{"formula": "CuAg5As2S8", "sg": "C2", "case": "at 2 GPa", "xc": "HSE06 hybrid DFT", "unit-cell parameter a [Å]": 8.025, "lattice parameter b [Å]": 10.62, "cell length c [Å]": 8.035, "density ρ [g/cm3]": 4.896, "mean nearest-neighbor separation [Å]": 2.291, "shortest As–neighbor distance in the first coordination shell [Å]": 2.161}
{"formula": "Ga7AlTeSe7", "sg": "P3m1", "case": "-0.5% uniaxial strain along [1-100]", "xc": "HSE06+D3", "unit-cell parameter a [Å]": 3.785, "cell length c [Å]": 33.14, "density ρ [g/cm3]": 4.814, "mean nearest-neighbor separation [Å]": 2.464, "shortest Te–neighbor distance in the first coordination shell [Å]": 2.589, "longest Te bond length in the first coordination shell [Å]": 2.591}